Simulation summary

H-covered Si(001)-2×1, strained by −1.5% in its plane, reaction H* + H* → H2(g) (recombinative desorption) at the two atoms of one dimer (Si-H and Si-H), 2.29 nm² cell
functional: transition-state theory on RPBE//r2SCAN+rVV10
remark: r2SCAN+rVV10 missed its lab check on barriers
log10 k (k in s⁻¹) at 400 °C: -5.1
log10 k (k in s⁻¹) at 600 °C: -0.8
log10 k (k in s⁻¹) at 800 °C: 1.8
log10 k (k in s⁻¹) at 1000 °C: 3.7

α-cristobalite SiO2(101) with 4.9 single silanols per nm², etch step (*O)2(*S)SiF + HF(g) + HF(g) → (*O)2SiF2 + *SH + HF(g) (HF breaking the Si-S back bond, with a second HF as the proton's relay; S in place of one of the site's O neighbours), 1.63 nm² cell
functional: transition-state theory on RPBE//r2SCAN+rVV10
remark: r2SCAN+rVV10 missed its lab check on barriers
decadic logarithm of the barrier-crossing rate constant in s⁻¹ from the adsorbed state at 25 °C: -13.3
decadic logarithm of the barrier-crossing rate constant in s⁻¹ from the adsorbed state at 250 °C: -2.7
decadic logarithm of the barrier-crossing rate constant in s⁻¹ from the adsorbed state at 600 °C: 2.9

Si0.5Ge0.5(100)-(2×1) slab whose dimer atoms each carry one H, reaction Si-H* + WF6 → Si-WF5* + HF (ligand exchange on a hydrogen-ended surface), 1.22 nm² supercell
functional: transition-state theory on rev-vdW-DF2//r2SCAN+rVV10
remark: not checked against measurements; a higher saddle may lie on the way; one random arrangement of the alloy
log k (base 10, s⁻¹) referenced to the adsorbed state, T = 300 °C: -2.7
log k (base 10, s⁻¹) referenced to the adsorbed state, T = 400 °C: -0.5